DFT results

Compound & Space group & Theory & Result \\
\hline
ThMn12 & I-4m2 & r²SCAN & states at the Fermi level 0.68 per eV per atom \\
rhombohedral LuAlO3 & R-3c & r²SCAN & mean Bader charge (Lu) 2.21 e; mean Bader charge (Al) 2.60 e; mean Bader charge (O) -1.60 e \\